First-principles data

triclinic Br1 H1 O3 Si2 (P1, no. 1)
functional: PBE with ACBN0's U's
mean U of the most electronegative anion's p shell by ACBN0: 7.9 eV

orthorhombic potassium iron iridium fluoride KFeIrF7 (Imma, no. 74)
functional: r²SCAN
magnetic moment: 0.0 μB per atom

CoThBr6 (R-3)
functional: r²SCAN+U
volume: 32 Å³ per atom

monoclinic chromium niobium oxide Cr3NbO8 (P21/c, no. 14)
functional: r²SCAN+U
magnetic moment: 0.6 μB per atom